Ta_Mo in free-standing monolayer 2H-MoTe2 by HSE (remark: such sites, shapes and spins missed their lab check) => net spin moment (charge +1) 0.0 μB, distance from the Ta atom to its nearest neighbour, Te (charge +1) 2.72 Å, Bader charge of the Ta atom (charge +1) 1.31 e, net spin moment (charge 0) 1 μB, distance from the Ta atom to its nearest neighbour, Te (charge 0) 2.74 Å, Bader charge of the Ta atom (charge 0) 1.33 e
cleavage of the Al–Sb bond by aqueous OH⁻ in the Al(OH)2(H2O)-SbH2 cluster model of AlSb, 3 additional explicit water molecules, 1 M etchant, hydrolysis by PBE0-D3(BJ)/SMD//B3LYP-D4 (remark: this method missed its lab check; the metal has fewer neighbors than in many solids, so may react far more easily than its film; the metal may hold too few waters; ωB97M-V's barriers on metals are below measured ones) => Gibbs energy barrier at 25 °C (largest rise from the reactants or any minimum reached first) 9.4 kJ/mol, log10 of the Eyring rate per bond in s⁻¹ (25 °C, 1 mol/L of etchant) 11.1
Ni6/Rh(111), minimum-energy configuration found, non-reacted with the surface by RPBE (remark: the same calculation in r2SCAN+rVV10 missed its lab check) => binding energy per atom against isolated adatoms (positive if bound) 0.48 eV, energy to detach one atom as an isolated adatom 0.74 eV, energy per atom relative to the bulk metal 0.46 eV, binding energy per atom against free atoms (positive if bound) 3.68 eV, energy to split into adsorbed clusters of 4 and 2 atoms 1.18 eV, energy to split into adsorbed clusters of 3 and 3 atoms 1.07 eV
(001)-oriented TiO2/ZrO2 superlattice in the rutile structure, 1 and 3 cation planes in turn, stress-free, space group Cmmm, the ideal rutile cell's axes a ≤ b, single domain at 0 K and fixed strain by DFT-LDA (remark: the same calculation in r2SCAN+rVV10 missed its lab check; undoped rutile TiO2 comes out much too soft) => permittivity between fields of ±1 MV/cm (normal to the layers) 67.7, polarization induced by 1 MV/cm (normal to the layers) 5.90 μC/cm², energy density stored at 1 MV/cm (normal to the layers) 2.88 J/cm³